O3-type sodium cobalt oxide; MACE-MPA-0+D3(BJ) (machine-learned potential); V/N 10 Å³ per atom